First-principles data

| formula | method | remark | conduction band offset ΔE_c (positive if lower in AlAs) [eV] |
|---|---|---|---|
| F-43m GaP(110) on F-43m AlAs(110) | r2SCAN+rVV10 with dielectric-dependent hybrid r2SCAN band edges | this method missed its lab check | 0.15 |